According to hybrid DFT (HSE06), an O vacancy–F complex near the amorphous Al2O3/bixbyite In2O3(001) interface (0.0 Å deep in a-Al2O3, measured from interface 2) (remark: one site in one model; includes a wider rearrangement of the stack; a lower structure may be missing; not checked against measurements) has a binding energy (positive if bound) relative to interstitial F 5.2 Å into the amorphous Al2O3 (Fermi level at the VBM of bixbyite In2O3) of 2.46 eV, a binding energy (positive if bound) relative to interstitial F 5.2 Å into the amorphous Al2O3 (Fermi level at mid-gap of bixbyite In2O3) of 2.46 eV and a binding energy (positive if bound) relative to interstitial F 5.2 Å into the amorphous Al2O3 (Fermi level at the CBM of bixbyite In2O3) of 2.46 eV.